crystal	case	method	remark	Hf 4f7/2 XPS peak shift in binding energy, referenced to Hf with 4 bonded Cl neighbours in HfCl$_{4}$ vapour [eV]
gaseous tetramethoxohafnium (Hf(OMe)4)	Hf atom (bonded to 4 O), one molecule in free space	HSE06 ΔSCF on r2SCAN+rVV10 geometries	its lab check passed, but lacked some of these elements; less sure for a transition metal in a compound	-2.72